Calculated properties

With harmonic transition-state theory on RPBE//rev-vdW-DF2, we obtain for the reaction MoH((CH3)3CN)2Cl* + H* → Mo((CH3)3CN)2Cl* + H2* on Mo(110) (remark: probably too high; only an estimate, as no saddle converged; further bonds break past the saddle) a log10 of the reverse reaction rate per site in s⁻¹ at unit coverages and 300 °C of 9.0.
Calculations on the surface step CH$_{3}$CH$_{2}$OH* + F* → CH$_{3}$CH$_{2}$O* + HF* on the (0001) face of ruthenium with harmonic transition-state theory on optB88-vdW//rev-vdW-DF2 (remark: the same calculation in rev-vdW-DF2 missed its lab check on barriers) yield a log10 of the reverse reaction rate per site in s⁻¹ at unit coverages and 300 °C of 11.4.
Calculations on the reaction TiCpCl2* + AlH(CH3)2Cl* → TiHCpCl2* + Al(CH3)2Cl* on Al-terminated Al3Ti(110) with harmonic transition-state theory on r2SCAN+rVV10//rev-vdW-DF2 (remark: the same calculation in rev-vdW-DF2 missed its lab check on barriers; an adsorbate has partly split; may include the slab's own magnetism; a much lower path may exist) yield a log10 of the reverse reaction rate per site in s⁻¹ at unit coverages and 300 °C of 1.0.
With harmonic transition-state theory on RPBE//rev-vdW-DF2, we obtain for dissociation of adsorbed CNH into adsorbed NH and adsorbed C on the Si-terminated (112) surface of tetragonal MoSi$_{2}$ (remark: the surface itself rearranges; the barrier may be too low, as DFT didn't follow the whole path) a log10 of the reverse reaction rate per site in s⁻¹ at unit coverages and 300 °C of 3.1.
Calculations on the elementary step SiH(CH$_{3}$)$_{3}$* + * → SiH(CH$_{3}$)$_{2}$* + CH$_{3}$* on Ir(111) with harmonic transition-state theory on RPBE//rev-vdW-DF2 (remark: it probably has a faster way to split) yield a log10 of the reverse reaction rate per site in s⁻¹ at unit coverages and 300 °C of -4.0 and a base-10 logarithm of the reactive sticking coefficient at 300 °C of -18.7.
Calculations on the surface reaction CH$_{2}$CHCC(ads) → CHCHCC(ads) + H(ads) on the Mo/N-terminated (001) plane of β-Mo$_{2}$N with harmonic transition-state theory on optB88-vdW//rev-vdW-DF2 (remark: the same calculation in rev-vdW-DF2 missed its lab check on barriers) yield a log10 of the reverse reaction rate per site in s⁻¹ at unit coverages and 300 °C of 8.1.
Calculations on the surface reaction TaCl5* + AlCl3* ⟶ AlCl4* + TaCl4* on the Al-terminated Al3Ta(110) slab with harmonic transition-state theory on r2SCAN+rVV10//rev-vdW-DF2 (remark: the same calculation in rev-vdW-DF2 missed its lab check on barriers; the program warned about an electronic state; close to its periodic image, so may depend on the cell's size; the barrier may be too low, as DFT didn't follow the whole path) yield a log10 of the reverse reaction rate per site in s⁻¹ at unit coverages and 300 °C of -0.9.
With harmonic transition-state theory on rev-vdW-DF2, we obtain for H$_{2}$* → 2 H* on acac-precovered Rh(111) (1.3 acac/nm²) (1.57 nm² cell, acac: acetylacetonate) (remark: this method missed its lab check on clean surfaces' barriers) a log10 of the reverse reaction rate per site in s⁻¹ at unit coverages and 300 °C of 8.5 and a log10 γ (reaction probability per gas-phase collision with the surface, no blocking by the layer, 300 °C) of 0.0.